Task: estimate the PBE+D3(BJ) result for LuGa<sub>2</sub>AlO<sub>6</sub> in Cm, No. 8 ((001) plane strained biaxially by +1.5%).
Answer: strain energy E<sub>s</sub> 4.613 meV atom⁻¹ and average of the two in-plane principal stresses (tension taken as positive) 4.144 GPa

Q: What does r²SCAN give for TaMoS<sub>4</sub> in P-6m2, No. 187 ((0001) plane strained biaxially by +2.4%)?
A: The density of states within about 0.2 eV of the Fermi energy is 0.394 states/eV per atom.